[HSE06@PBE] K4ZnBiAs [R3m, rhombohedral], (10-10) biaxial strain, ε = -0.5%: calculated band-gap energy = 0.98 eV